First-principles data

| Crystal | Space group | Theory | Remark | net spin moment [μB per atom] | lab value |
|---|---|---|---|---|---|
| GdCu2Br5 | I4/m | r2SCAN+rVV10 | - | 0.00 | - |
| FeRh2O5H | P-3m1 | r2SCAN+rVV10 | - | 0.00 | - |
| Hg2ThOF6 | Fd-3m | r²SCAN | - | 0.00 | - |
| KLi2YBi2 | P-3m1 | r²SCAN | - | 0.00 | - |
| Sr2Fe3O3Se2 | Pbam | r²SCAN | - | 0.00 | - |
| Sc3Be4Ge4 | P-3m1 | r²SCAN | - | 0.00 | - |
| Li2NpSe3 | Cmmm | r²SCAN | - | 0.00 | - |
| Cs4PdPb4 | P42/n | r²SCAN | - | 0.00 | - |
| LiTlS2 | I-42d | r2SCAN+rVV10 | - | 0.00 | - |
| Fe2GaGe | I4/mmm | r²SCAN | - | 1.35 | - |
| manganese thiochromite | Imma | r²SCAN | - | 0.71 | MnCr2S4 (spinel, Fd-3m): saturation moment per atom 0.181 μB (4.2 K, at 10 kOe) |
| FeCr3S6 | R3 | GGA-PBEsol | - | 0.41 | - |
| ZnNi2TeO6 | R3 | r²SCAN | - | 0.00 | - |
| Ca3Cu2Be2P4 | P-3m1 | HSE | - | 0.00 | - |
| CaF2-type iron disilicide | - | r²SCAN | - | 0.00 | - |
| Li2MnGe | F-43m | r²SCAN | - | 0.00 | - |
| VFeB | P-62m | GGA-PBE | - | 0.06 | - |
| K2NiF4-type Ba2ZrS4 | - | r²SCAN | - | 0.00 | - |
| SmHg3 | Pm-3m | r²SCAN | 4f moments left out | 0.00 | - |
| LiAlC | Pnma | HSE | - | 0.00 | - |
| Cs2VF6 | I4/mmm | r2SCAN+U | the magnetic order is undecided | 0.11 | - |
| CsBaVSe4 | P2_1/m | GGA-PBE | - | 0.00 | - |
| Sc5B10C4 | P2/m | r²SCAN | - | 0.00 | - |
| Rb2AgFeCl6 | Fm-3m | PBE0 | - | 0.00 | - |
| cesium tetraiodoaluminate | P2_1/c | HSE | - | 0.00 | - |
| MoIr | P4/mmm | r²SCAN | - | 0.00 | - |
| NaBeAs | Pnma | HSEsol | - | 0.00 | - |
| Na2Hg(OH)2 | I4/mmm | r2SCAN+rVV10 | - | 0.00 | - |
| Be8SiAs4 | I4/m | r²SCAN | - | 0.00 | - |
| LiPbIrF6 | R3 | r²SCAN | - | 0.00 | - |
| VB3O6 | C2/c | r2SCAN+U | - | 0.00 | - |
| CaB12 | Fm-3m | GGA-PBE | - | 0.00 | - |